First-principles data

BaF4Mn [Cmc21], (010)-oriented surface, thickness t = 7.5 Å by PBEsol (remark: not the ground state) -> largest on-site spin moment 4.229 Bohr magnetons